formula & system & method & remark & log10 of the rate constant of crossing the barrier in s⁻¹ (from the adsorbed state, 25 °C) & log10 of the rate constant of crossing the barrier in s⁻¹ (from the adsorbed state, 250 °C) & log10 of the rate constant of crossing the barrier in s⁻¹ (from the adsorbed state, 600 °C) \\
\hline
Si(100)-(2×1), with one H on each dimer atom & etch step (*Si)2SiF2 + HF(g) + NH3(g) → (*Si)SiF3 + *SiH + NH3(g) (HF breaking the Si-Si back bond, with NH3 as the proton's relay; once the site has reacted with 1 HF), 1.18 nm² cell & transition-state theory on HSE06-D3(BJ)//r²SCAN+rVV10 & r2SCAN+rVV10 missed its lab check on barriers & 1.9 & 6.1 & 8.4 \\